We ran r²SCAN on HSE06 geometries on Pt on Zn's site in wurtzite ZnO (P63mc) (charge +1, spin 1/2, about Cs symmetry, nucleus: Zn with 4 O at 1.96 to 1.97 Å, 3.51 Å from the atom with the most spin, mean of 2 alike) and found that its CQ(⁶⁷Zn) is 3.42 MHz and its Voronoi spin population of the atom is 0.007 electrons.
When an oxygen–gallium divacancy in GaInO4Zn (P2/m) (Ga and Zn ordered in rows, charge 0, spin 1/2, on the O site with 2 Ga and 2 Zn at a mean 1.99 Å, about C1 symmetry, nucleus: Zn with 4 O at 1.91 to 2.00 Å, 2.34 Å from the atom with the most spin) is calculated with r²SCAN on HSE06 geometries, the CQ(⁶⁷Zn) is -14.8 MHz and the Voronoi spin population of the atom is 0.031 electrons.